Formula  Symmetry  System  Method  Remark  Result
the gas-phase reaction SiI3 → SiI2 + I  -  -  PBE0-D3(BJ)  -  d(Si-I) to the leaving ligand in the reactant 2.445 Å; total Wiberg-Mayer bond order to the leaving ligand 1.05; k_rel (relaxed force constant) of the bond undergoing dissociation 167 N/m; QTAIM charge of the leaving ligand in the reactant -0.48 e; electronic bond dissociation energy without fragment relaxation 204 kJ mol⁻¹
polar orthorhombic HfO2 (space group 29) with cation-site Pr at 12.5% and compensating O vacancies on 3.12% of the O sublattice  -  fully relaxed, single Hf28Pr4O62 SQS  DFT (LDA)  not checked against measurements; the polar phase is strongly distorted  average high-frequency dielectric constant ε∞ 5.07
amorphous oxide with a metal composition of In:Ga:Zn = 5:1:3  -  H atom (neighbours Ga at 1.68 Å (which has 3 O), In at 2.13 Å (5 O); nearest O at 2.74 and 2.75 Å) at an O vacancy holding one H (charge 0; as H on metal; the missing O was bonded to 2 In, 1 Ga and 1 Zn; nearest metals Ga at 2.0 Å, In at 2.1 Å, In at 2.2 Å, Zn at 2.4 Å and In at 3.4 Å)  HSE06 on r2SCAN geometries  a learned potential made the glass; this form is never the stable one in HSE06  spin-up minus spin-down s-electron count in the atomic PAW sphere 0.020 electrons
gas-phase reaction TaI3 → TaI2 + I  -  -  r2SCAN-D4//PBE0-D3(BJ)  not checked against measurements; a ground state's spin is unsure  ΔHr(T = 298 K) 321.3 kJ mol⁻¹
insertion reaction TiF4 + SiF2 → Ti(SiF3)F3 in the gas phase  -  -  ωB97X-D3(BJ)  -  product Ti-F distance for the bond that was broken 3.47 Å; Ti–F Mayer bond order in the product (broken bond) 0.03; d(Ti–Si) of the new bond in the product 2.56 Å; Mayer bond order (MBO) of the newly formed Ti–Si bond in the product 0.94; d(Si–F) of the new bond in the product 1.59 Å; Mayer bond order (MBO) of the newly formed Si–F bond in the product 1.16
BN  F-43m  in shear on (111) along [11-2], other stresses relaxed  DFT-PBEsol  -  τ_true at shear strain γ = 1.4% 4.73 GPa; τ_true at shear strain γ = 3.5% 11.5 GPa; τ_true at shear strain γ = 7% 22.0 GPa; τ_true at shear strain γ = 10.5% 31.3 GPa; τ_true at shear strain γ = 14% 39.5 GPa; τ_true at shear strain γ = 17.5% 46.6 GPa
bare α-Al2O3(0001)  -  Al atom (bonded to 3 C, and to O and Al of the surface) of intact adsorbed AlEt3, coverage 0.73 per nm²  r2SCAN+rVV10  at best metastable, as a reacted form is lower  d_min(Al–C) 1.99 Å; max. Al-C bond distance 2.29 Å; r(Al_ads–O_surf) 1.87 Å; Al–Al(surface) bond distance 2.81 Å; vertical position with respect to the top non-H surface atom prior to adsorption 1.7 Å
Ir(CH3C(O)CHC(CH2)O)(acac)2 adsorbed on Si-terminated IrSi(011) (axes b < a < c)  -  acac: acetylacetonate  RPBE//rev-vdW-DF2  the same calculation in rev-vdW-DF2 missed its lab check  energy of formation from Ir(s), CH4(g), H2O(g) and H2(g) 21.08 eV